DFT results

Task: estimate the HSE06 on r2SCAN geometries result for an In atom (bonded to 6 O at 2.09 to 2.41 Å) in amorphous In-Ga-Zn-O (In:Ga:Zn = 10:1:1) (pristine structure from quench run 2) (remark: such values missed their lab check, which had only other elements; a learned potential made the glass).
Answer: nuclear quadrupole interaction constant C_Q(¹¹⁵In) 215 MHz

Task: estimate the ωB97M-V//PBE0-D3(BJ) result for the gas-phase reaction Mo(NtBu)2(StBu)2 → Mo(NtBu)2(StBu) + StBu (remark: not checked against measurements).
Answer: ΔH_diss(298 K) of the bond 325.9 kJ mol⁻¹, reaction free energy at 298 K and 1 bar 263 kJ mol⁻¹, reaction free energy at 500 K and 1 bar 217 kJ mol⁻¹ and reaction free energy at 700 K and 1 bar 171 kJ mol⁻¹

Q: What does ωB97X-D3(BJ) give for gaseous GaCl2(PH3) (name: dichloro(phosphine)gallium)?
A: The zero-point energy EZP is 0.800 eV, the lowest harmonic vibrational frequency is 51 cm-1 and the maximum harmonic wavenumber ν̃_max is 2534 cm-1.

Task: estimate the r2SCAN on r2SCAN+rVV10 geometries result for a surface O atom (bonded to Si, and to O of the adsorbate; 1.8 Å below the adsorbate-free surface's top heavy atom) beside adsorbed atomic O on α-quartz SiO2(0001) with 9.7 geminal silanols per nm² (coverage 0.70 per nm²) (remark: at best metastable, as a reacted form is lower; a bond of the surface opens).
Answer: initial-state Bader charge of O (no core hole) -0.83 e

Q: What does rev-vdW-DF2 give for the band of the antisymmetric Si-N stretch of N bonded to Hf and two Si (mixed with the Hf-N stretch of N bonded to Hf and two Si; one mode per cell) at the reacting site after the step Hf(NEtMe)4 → Hf(NEtMe)3* + NEtMe* on Si3N4(0001) (β phase, clean surface) (in-plane cell area of 1.5 nm²) (remark: not checked against measurements; the product may have lower forms)?
A: The infrared intensity I⊥ (per cell, field perpendicular to the surface plane) is 75 km/mol.

Q: What does CCSD(T)//ωB97X-D3(BJ) give for dissociative electron ionisation of an isolated NbO2Cl molecule into NbOCl⁺, atomic oxygen and 2 outgoing electrons (remark: not checked against measurements; some of this molecule's thresholds have a large triples correction)?
A: The reaction threshold energy from thermochemistry at 0 K is 14.71 eV.

Task: estimate the DFT (LDA) result for Lu-doped monoclinic Hf0.5Zr0.5O2 (P21/c) with Lu on 12.5% of cation sites and charge-compensating vacancies on 3.12% of O sites (stress-free, Hf14Zr14Lu4O62 SQS supercell, one configuration) (remark: not checked against measurements).
Answer: average ion-clamped dielectric constant ε∞ 4.97

Q: What does HSE06 on r2SCAN geometries give for a Zn atom (with a share of the trapped electrons; neighbours O at 1.97, 1.99 and 2.17 Å; nearest metal Ga at 2.66 Å; 1.49 Å from the defect) at an O vacancy (charge 0; the missing O was bonded to 1 Ga and 2 Zn; nearest metals Zn at 1.5 Å, Ga at 1.7 Å, Zn at 1.9 Å, Zn at 3.2 Å and Zn at 3.5 Å) in amorphous InGaZnO4 (cooled at 3 K/ps) (remark: such values missed their lab check; a learned potential made the glass)?
A: The electric quadrupole interaction constant C_Q(⁶⁷Zn) is 13.9 MHz and the quadrupole asymmetry parameter η is 0.42.

Task: estimate the DFT (PBEsol) result for a substitutional Al dopant (Al_Ge) in diamond-cubic Ge (space group No. 227) (charge state -1) (remark: the host's gap nearly or wholly closes in this functional).
Answer: harmonic aluminum–germanium stretch constant for the 4 closest germanium atoms 6.9 eV/Å²

Q: What does RPBE give for ruthenium segregated at the Mo(110)∥TiN(001) coincidence interface (A = 0.84 nm² per solute, coincidence lattice of 12:10 surface meshes, azimuthal rotation 26.2°, TiN strained by -1.9% and -4.1%) (remark: the same calculation in r2SCAN missed its lab check; an idealized interface, with no sites tried inside the TiN; the fracture surfaces are metastable)?
A: The Rice-Wang ΔW_sep per solute, solute retained on the cleaved Mo surface (< 0 embrittling) is -0.26 eV.

Task: estimate the rev-vdW-DF2 result for the reaction CH2CCCHCHCHCO* → CH2CCCHCHCHC* + O* on Rh(211) (remark: this method missed its lab check).
Answer: reaction barrier measured from the adsorbed reactant 0.86 eV

Task: estimate the RPBE result for Cu (space group No. 225) (under equibiaxial tensile strain in the (110) plane, relaxed along the normal) (remark: past the first instability in r2SCAN).
Answer: mean in-plane Cauchy stress at a biaxial strain of 20% 19.0 GPa, mean in-plane Cauchy stress at a biaxial strain of 22% 18.9 GPa, mean in-plane Cauchy stress at a biaxial strain of 24% 18.7 GPa and mean in-plane Cauchy stress at a biaxial strain of 26% 18.3 GPa

Task: estimate the rev-vdW-DF2 result for a parallel-stacked SnSe2 (top)/GaSe (bottom) bilayer in the AbbA CaB configuration (stacking listed bottom to top, anions in uppercase, layers strained to a common in-plane lattice constant) (remark: not checked against measurements; sensitive to the choice of valence shells).
Answer: energy difference from the AbbA BcA-stacked bilayer 5.21 meV per unit cell and vertical distance between the nearest atomic planes of adjacent layers 3.133 angstrom

Q: What does r2SCAN+rVV10 give for the reaction BH3 → BH2* + H* (dissociative adsorption) on bare Ru(0001) facet (A = 1.01 nm² per surface cell) (remark: not checked against measurements)?
A: The adsorption energy before reaction (negative if bound) is -3.29 eV and the reaction energy ΔE, separated reactants → product is -3.22 eV.

Task: estimate the hybrid DFT (HSE06) result for a substitutional Nb dopant (Nb_Si) in diamond cubic Si (charge 0, spin 1/2, about D2d symmetry, nucleus: Si with 4 Si at 2.35 to 2.36 Å, 3.84 Å from the atom with the most spin, mean of 4 alike).
Answer: N↑ − N↓ in the atom's Voronoi cell -0.001 electrons and site-projected net spin of p character (PAW sphere) -0.001 electrons

Task: estimate the ωB97M-V//ωB97X-D3(BJ) result for gaseous SiH3SiHCl (remark: not checked against measurements).
Answer: adiabatic ionization potential 7.26 eV

Task: estimate the RPBE//rev-vdW-DF2 result for the reaction Ir(acac)(CO)2(g) + 12 O3(g) → Ir(s) + 7 CO2(g) + 3/2 H2(g) + 12 O2(g) + 2 H2O(g) (acac: acetylacetonate) (remark: this method missed its lab check, putting depositions too far uphill).
Answer: electronic contribution to the reaction energy -42.33 eV, Gibbs free energy of reaction at 200 °C and 1 bar partial pressure of each gas -48.61 eV, Gibbs free energy of reaction at 300 °C and 1 bar partial pressure of each gas -49.90 eV and Gibbs free energy of reaction at 400 °C and 1 bar partial pressure of each gas -51.16 eV

Task: estimate the DFT (r2SCAN) result for polar orthorhombic (Pca21) Hf0.5Zr0.5O2 with Sn on 6.25% of the cation sites (single-domain (001) epitaxial film at -2% in-plane biaxial strain, single Hf15Zr15Sn2O64 SQS, 1 ∥ long axis, 3 ∥ polarization defined relative to the fluorite phase) (remark: not checked against measurements).
Answer: 33 component of the piezoelectric stress tensor e -0.90 C/m2, 31 component of the piezoelectric stress tensor e -1.35 C/m2, 32 component of the piezoelectric stress tensor e -1.71 C/m2, 15 component of the piezoelectric stress tensor e -0.15 C/m2 and 24 component of the piezoelectric stress tensor e 0.73 C/m2

Q: What does PBE0-D3(BJ)//ωB97X-D3(BJ) give for dissociative electron ionisation of an isolated SiFClBr2 molecule into SiClBr2⁺, atomic fluorine and 2 outgoing electrons (remark: not checked against measurements)?
A: The reaction threshold energy from thermochemistry at 0 K is 13.95 eV.

Task: estimate the HSE06 on r2SCAN+rVV10 geometries result for La-doped zinc-blende Al0.83Sc0.17N (8.33% of cations replaced) (stress-free, Al36Sc8La4N48 SQS supercell, one configuration) (remark: this method missed its lab check).
Answer: calculated energy gap (counting any defect levels) 3.69 eV

Q: What does r2SCAN+rVV10 give for the etch step *ZrF4 + HF(g) → *ZrF4-F + H (on 1 O) (HF splitting its H-F bond) on fluorinated monoclinic ZrO2(-111), with 18.0 F per nm² (at a site with one Zr that starts bonded to O at 1.97, O at 1.99, O at 2.24, F at 2.02, F at 2.07, F at 2.16 and F at 2.36 Å, 1.33 nm² cell) (remark: the surface is metastable, as it has a lower form; charges from the smooth valence density)?
A: The total Bader charge Q of the gas-derived atoms in the TS structure is 0.01 e.

Task: estimate the DFT (r2SCAN) result for the Σ31 (651)[-111] symmetric tilt grain boundary in CsCl-type RhAl.
Answer: largest interstitial void radius, measured to the nearest nucleus 2.11 angstrom

Task: estimate the hybrid DFT (HSE06) result for an interstitial H atom paired with a Ti-for-Hf substitution (H_i–Ti_Hf) in monoclinic HfO2 (charge 0, spin 1/2, about C1 symmetry, nucleus: Hf with 7 O at 2.06 to 2.25 Å, 3.32 Å from the atom with the most spin) (remark: hardly checked against measurements for such a metal; the isotropic part lacks core polarization).
Answer: ¹⁷⁷Hf A-tensor eigenvalue of smallest magnitude 8.85 MHz, ¹⁷⁷Hf principal hyperfine coupling constant (middle by magnitude) 9.43 MHz and ¹⁷⁷Hf HFC principal value Aii (greatest in magnitude) 9.63 MHz

Q: What does r2SCAN with HSE06 band edges + a polaron self-interaction correction give for a Be-for-Al substitution (Be_Al) in 2H-AlN (under the most favourable growth conditions for the dopant, Δμ_Be = -1.33 eV and Δμ_Al = -2.23 eV relative to the elemental phases) (remark: not checked against measurements)?
A: The formation energy at the VBM for charge state 0 is 2.42 eV.